Computed values

r2SCAN meta-GGA predicts that Mo at the Σ5 (210)[001] symmetric tilt grain boundary in fcc Ir (substituting for Ir, 3.03 solute atoms per nm²) has a min. Mo-Ir interatomic distance, d_min of 2.58 angstrom, a Bader charge on the molybdenum solute of 1.22 e and a change in grain boundary normal expansion with respect to the clean boundary of 0.01 angstrom.